[hybrid DFT (HSE06)] BiP9 (P21/c): formation energy = 0.03 eV/atom
[r2SCANh] ordered Hf₂.₅Ti₀.₅N₄ (No. 82), no spin: theoretical band gap = 1.52 eV